DFT results

Crystal & System & Theory & Remark & Result \\
\hline
t-Hf$_{0.5}$Zr$_{0.5}$O$_2$ (space group P42/nmc) co-doped with 6.25% Gd and 3.12% Ge on cation sites plus 1.56% compensating V_O per O site & cell and ions relaxed to zero stress, single Zr$_{15}$Hf$_{14}$Gd$_2$GeO$_{63}$ SQS cell & DFT-r2SCAN & not checked against measurements & shortest edge of the pseudocubic cell 5.100 Å; middle edge of the pseudocubic cell 5.101 Å; longest edge of the pseudocubic cell 5.192 Å \\
Ta(CH$_3$)$_3$Cl$_2$* decomposition to Ta(CH$_3$)$_2$Cl$_2$* and CH$_3$* over the N-terminated (10$\bar{1}$1) facet of epsilon-TaN & - & harmonic transition-state theory on r²SCAN+rVV10//rev-vdW-DF2 & the same calculation in rev-vdW-DF2 missed its lab check on barriers; it probably has a faster way to split; further bonds break past the saddle & log10 of the forward rate constant in s⁻¹ (200 °C) 12.8; log10 of the forward rate constant in s⁻¹ (300 °C) 12.8; log10 of the forward rate constant in s⁻¹ (400 °C) 12.9; log10 of the backward rate constant in s⁻¹ (300 °C, per site at unit coverages) 1.7; log10 of the reaction probability per collision from the gas (300 °C) 0.0 \\
substitutional Cu on the Al sublattice at the Σ5 (310)/[001] STGB in θ-CuAl$_2$ & antisite areal density 1/0.91 nm⁻² & RPBE & not checked against measurements & Rice-Wang change in the work of separation per antisite atom (negative if embrittling) (antisite atom at its most stable site on either fracture surface) 0.07 eV \\
amorphous InGaZnO4 (cooled at 270 K/ps) & O atom (bonded to 1 In, 1 Ga and 2 Zn; 2.79 Å from the defect) at interstitial H (charge -1; as H on metal; nearest metals Zn at 1.7 Å, Zn at 1.7 Å, Zn at 2.4 Å, Zn at 2.5 Å and Zn at 3.0 Å) & LAK on r²SCAN geometries & such values missed their lab check; a learned potential made the glass; usually not the lowest form at this charge & quadrupole coupling C_Q of ¹⁷O 1.93 MHz \\